DFT-PBE predicts that Sc4InN5 (C2/m) (+0.8% biaxial strain in the (001) plane) has a longest distance from N to its first shell of neighbours of 2.358 Å and a strain normal to the (001) plane of -0.488 %.

DFT-HSE06 predicts that CuAu-ordered AsGa2Sb (#115) has a calculated smallest direct gap of 0.675 eV. In the lab, GaAs0.5Sb0.5 (alloy, F-43m) shows a band gap of 0.81 eV.

SevenNet-0+D3(BJ) (machine-learned potential) gives graphane (CH) (#164) (strained +3% in shear between [11-20] and [1-100]) an energy relative to the unstrained cell of 2.631 meV/atom and a shear stress of 4.820 GPa.

DFT-PBEsol predicts that WSiC2 (P-4m2) has a lowest optical phonon at the zone centre (negative if imaginary) of 186.9 cm⁻¹.

MACE-MPA-0 (machine-learned potential) gives Ni3Ag3Sn2 (P4mm) a lowest optical phonon at the zone centre (negative if imaginary) of 55.26 cm⁻¹.

DFT-PBEsol gives FeNi2Pt (#51) a formation energy of -0.1 eV per atom.

DFT-r2SCAN predicts that Cl3Cu4I (#215) has a lowest optical phonon at the zone centre (negative if imaginary) of 43.91 cm⁻¹.

DFT (LDA) predicts that CoPdSi4 (#166) (-3% uniaxial deformation along [0001]) (remark: doubtful: the average over energy may be far from the value at the Fermi level itself, and can even change the other way) has a density of states within about 0.4 eV of the Fermi level of 0.225 states/eV per atom.